Simulation summary

Crystal  Case  Theory  Remark  Result
amorphous HfO2 with 6.7×10¹⁴ OH/cm²  reaction O-H* + HfCpCl3 → O-Hf(C5H5)Cl2* + HCl (HfCpCl3 = trichloro(cyclopentadienyl)hafnium) at a full inhibitor layer of butanethiol (bound by BuSH + OH* → C4H9S* + H2O; 3.3 per nm²), less one molecule per cell,, 1.19 nm² cell  HSE06-D3(BJ)//r2SCAN+rVV10  not checked against measurements; one patch of a glass that a learned potential made  TS energy relative to separated reactants -0.67 eV; barrier height measured from the adsorbed state 1.00 eV; change in transition-state energy on inhibition, inhibited minus uninhibited, most favourable site on each surface 0.74 eV; energy of the adsorbed products relative to the separated reactants -0.99 eV; reaction energy including product desorption, relative to the separated reactants -0.68 eV
clean W(110) surface  (cyclopentadienyl)tris(dimethylamido)zirconium adsorbed on a full inhibitor layer of butanethiol (bound by BuSH → C4H9S* + ½ H2; 6.1 per nm²), 1.48 nm² cell, gas at 10 Pa  transition-state theory on rev-vdW-DF2//r2SCAN+rVV10  not checked against measurements; with estimated vibrations  log10 of the equilibrium fractional coverage by the intact molecule at 250 °C, ignoring reactions -11.7
bare Cu(111)  reaction HfCl4 → HfCl3* + Cl* at a full inhibitor layer of 1-hexene (bound by BuCHCH2 → C6H11* + ½ H2; 2.7 per nm²), 1.48 nm² cell  rev-vdW-DF2//r2SCAN+rVV10  not checked against measurements; the inhibitors move aside, over an unknown barrier; the top may be a constrained point on the way into the layer  TS energy relative to separated reactants -0.39 eV; change in transition-state energy on inhibition, inhibited minus uninhibited, most favourable site on each surface 0.25 eV
bare Ru(0001)  reaction [C8H17S]* + HfCp(NMe2)3 → NMe2* + [C8H17S]Hf(C5H5)(NMe2)2 (HfCp(NMe2)3 = (cyclopentadienyl)tris(dimethylamido)hafnium) at a full inhibitor layer of 1-octanethiol (bound by OctSH → C8H17S* + ½ H2; 5.7 per nm²), less one molecule per cell,, 1.57 nm² cell, gas at 10 Pa  transition-state theory on rev-vdW-DF2//r2SCAN+rVV10  not checked against measurements; from a constrained structure, not a true saddle; the final products' energy is unknown; the reference layer relaxed to a lower form; with estimated vibrations  base-10 logarithm of the per-site net rate in s⁻¹ at 150 °C, assuming no competing reactions -71.0; base-10 logarithm of the per-site net rate in s⁻¹ at 250 °C, assuming no competing reactions -58.8; base-10 logarithm of the per-site net rate in s⁻¹ at 350 °C, assuming no competing reactions -50.4
amorphous SiO2 with 4.1 OH per nm²  trimethylgallium adsorbed on a full inhibitor layer of (dimethylamino)trimethylsilane (bound by SiMe3(NMe2) + H* → SiC3H9* + C2H7N; 2.8 per nm²), less one molecule per cell,, 1.45 nm² cell  ωB97M-V//r2SCAN+rVV10  not checked against measurements; one patch of a glass that a learned potential made; the slab has a lower form  energy of molecular adsorption, with negative values meaning bound -0.67 eV
clean TiN(100)  reaction [C4H9S]* + Mo(CO)6 → [C4H9S]Mo(CO)5* + CO at a full inhibitor layer of butanethiol (bound by BuSH → C4H9S* + ½ H2; 5.6 per nm²), less one molecule per cell,, 1.78 nm² cell  optB88-vdW//r2SCAN+rVV10  not checked against measurements; the reference layer relaxed to a lower form  energy of the adsorbed products relative to the separated reactants 1.25 eV; reaction energy including product desorption, relative to the separated reactants 0.98 eV